orthorhombic magnesium germanium nitride (Pna2₁), (100)-oriented surface, 5.5 Å film | PBE+D3 | electron affinity: 3.35 eV